At the r2SCAN+rVV10 on r2SCAN geometries level, the recoil ejection of Br from the surface of amorphous HfO2 initially with 6.7 OH per nm², after 0.8 per nm² of the OH were replaced with Br (Br knocked outward at 0° to the surface normal, no atom higher, 1 Br-Hf bond to the substrate, 1.19 nm² supercell at 0 K) (remark: not checked against measurements; a learned potential made the glass) shows a frozen-geometry removal energy E_rem of neutral Br of 5.36 eV.
According to r2SCAN+rVV10 on r2SCAN geometries, the recoil ejection of H from the surface of initially bare Si(100), with buckled dimers (p(2×2)), then modified (added HF: 3.4 per nm²) (kick along the outward normal to the H atom, which has 1 H-Si bond to the surface and lies 0.08 Å below the highest atom, 1.18 nm² cell at 0 K) (remark: the same calculation in r2SCAN missed its lab check on differences between elements' cohesive energies) has a frozen-geometry removal energy E_rem of neutral H of 3.51 eV.